Simulation summary

Mo3Ru3AgAl (Pmm2) | SOGGA | density of electronic states g(E) within roughly 0.2 eV on either side of the Fermi level 0.952 states/eV per atom